Simulation summary

| compound | space group | case | theory | Bader charge on N for defect charge state q = 0 [e] |
|---|---|---|---|---|
| Al4Sb3As | P-43m | N on Sb's site, an ordered alloy | r²SCAN+rVV10 | -2.47 |